{"compound": "La4RuN", "space_group": "#12", "method": "r2SCAN+rVV10", "V/N [Å3/atom]": 29.1}
{"compound": "perovskite LaTmO3", "system": "Zr_Tm defect", "method": "r2SCAN with HSE06 band edges", "zero-phonon line for hole capture in charge state 0 [eV]": 5.26, "reorganization energy for hole capture by the q = 0 defect [eV]": 0.96, "average vibrational quantum for hole capture by a center of charge 0 [meV]": 63, "Huang–Rhys factor (lower bound) for hole capture in the 0 charge state": 15.4, "classical nonradiative hole-trapping barrier (defect charge 0 before capture) [eV]": 4.78, "vertical emission energy for radiative hole capture by the 0 state [eV]": 4.29}
{"compound": "MnN", "space_group": "#216", "system": "(110) surface, MnN termination above MnN", "method": "DFT (r2SCAN)", "surface energy σ [J/m2]": 1.41}
{"compound": "V2O5", "space_group": "#62", "system": "Vac_V defect, crystallographic site 4c, frac. coords. [0.37, 0.25, 0.02]", "method": "hybrid DFT (HSE06)", "remark": "further charges may be stable", "transition level ε(3+/2+) measured from the VBM [eV]": 0.41, "transition level ε(3+/2+) measured down from the CBM [eV]": 3.15, "transition level ε(2+/0) measured from the VBM [eV]": 1.59, "transition level ε(2+/0) measured down from the CBM [eV]": 1.97, "transition level ε(0/-) measured from the VBM [eV]": 1.93, "transition level ε(0/-) measured down from the CBM [eV]": 1.63}